Crystal, Symmetry, Case, Functional, Remark, Surface energy γ [J/m²]
(100)-oriented orthorhombic CdSrBaAs₂ surface, "Cmc2₁, orthorhombic", 6.7 Å thick film, HSE06, -, 0.83
(101̄1)-oriented rhombohedral InCu₂Ag₂ surface, "R3̄m, rhombohedral", 10.0 Å thick film, r2SCAN, -, 0.53
VRhSb, F-43m, "(110) surface, 10.6 Å film", WC, doubtful: it includes the strain energy of another functional's geometry, 1.37
SrCaAu2Sn2, P-3m1, "(11-20) surface, 9.6 Å film", LDA, doubtful: it includes the strain energy of another functional's geometry, 1.03